DFT results

Bi₂CdO₆ [#150] by HSE06 hybrid DFT -> theoretical direct band gap 0.96 eV
CsSbO₃ [#148] by r2SCAN meta-GGA -> theoretical direct band gap 3.60 eV
CoNbO₄ [#13] by r2SCAN meta-GGA -> theoretical direct band gap 1.18 eV
In₃Mo₂S₇ [#174] by HSE06 hybrid DFT -> theoretical direct band gap 1.92 eV, bandgap calculated with spin–orbit coupling (SOC) 1.46 eV
Ba₂Be₂ThO₆ [#12] by HSE06 hybrid DFT -> theoretical direct band gap 5.48 eV
scheelite-type thorium germanate by HSE06 hybrid DFT -> theoretical direct band gap 6.13 eV, density 8.05 g/cm3, energy above the convex hull of competing phases 18 meV/atom; vs lab value: density 8.05 g/cm³ (scheelite (α), X-ray density)
SrIn₂Se₂S₂ [#66] by HSEsol -> theoretical direct band gap 2.96 eV, bandgap calculated with spin–orbit coupling (SOC) 2.88 eV, density 4.76 g/cm3, energy above the convex hull of competing phases 12 meV/atom
Ba₄Sr₁₂LaSbS₁₆ [#2] by HSE06 hybrid DFT -> theoretical direct band gap 1.76 eV
Mg₂Pt₃O₈ [#166] by B3LYP -> theoretical direct band gap 3.84 eV, density 8.11 g/cm3
ZnBe4PoTe4 [R3m] by r2SCAN meta-GGA -> theoretical direct band gap 2.64 eV
beta-selenium dioxide by r²SCAN+rVV10 -> theoretical direct band gap 4.39 eV
Ga₄SbAsP₂ [#82] by HSE06 hybrid DFT -> theoretical direct band gap 1.52 eV, bandgap calculated with spin–orbit coupling (SOC) 1.42 eV
BaSb₂Te₄ [#12] by HSE06 hybrid DFT -> theoretical direct band gap 1.37 eV, bandgap calculated with spin–orbit coupling (SOC) 0.98 eV
GdTaO4 [P21/c] by HSE06 hybrid DFT -> theoretical direct band gap 5.44 eV
Ba₂BiGaO₆ [#225] by HSE06 hybrid DFT -> theoretical direct band gap 0.31 eV, bandgap calculated with spin–orbit coupling (SOC) 0.35 eV
MoTeO6 [R-3] by HSE06 hybrid DFT -> theoretical direct band gap 3.39 eV, bandgap calculated with spin–orbit coupling (SOC) 2.87 eV